DFT results

Calculations on a neutral vacant vanadium site (Va_V) in C2 N3 Nb4 V1 (Amm2) (50 atoms/cell) with DFT-HSE06 yield a density of states within about 0.4 eV of the Fermi level of 0.346 states/eV per atom.